Computed values

## Bi2Sb3P3 in No. 2
r2SCAN+rVV10 results
average volume per atom: 28.0 A^3/atom

## CuAl2SbO6 in No. 1
r2SCAN+rVV10 results
average volume per atom: 10.2 A^3/atom

## W2O5 in P2/m
r2SCAN+U results
maximum magnetic moment on an individual atom: 0.66 μ_B
net magnetization: 0.00 T
magnitude of the spin polarization at the Fermi level: 0.00 %
magnetic energy difference ΔE = E_other − E_FM (lowest-energy other order): -11 meV per magnetic atom

## TlRuO3 in No. 163
DFT-r2SCAN results
ΔE_f: -1.05 eV/atom

## SrSc2O2 in No. 139
DFT-r2SCAN results
theoretical density: 3.42 g cm⁻³
signed distance to the hull of all other phases (positive above): 114 meV atom⁻¹
cohesive energy: 5.56 eV/atom
DOS at the Fermi level: 0.45 per eV per atom

## NiHf(BO3)2 in No. 148, double counting: following, bands: pbesol, kelvin: 600
PBEsol+DMFT at 600 K results
relative DMFT spectral weight of the magnetic ions at the poorer gap edge (taken as 0 for no gap or a gap set by a wide band): 6 %

## Pt16Si15As in No. 6
DFT-r2SCAN results
theoretical density: 12.31 g cm⁻³
signed distance to the hull of all other phases (positive above): 39 meV atom⁻¹
cohesive energy: 5.77 eV/atom
DOS at the Fermi level: 0.24 per eV per atom

## NFO in No. 46
r2SCAN+U results
total magnetic moment per atom: 0.00 μB per atom
expt.: NiFe2O4 (inverse spinel, Fd-3m): saturation moment per atom = 0.343 μB (0 K)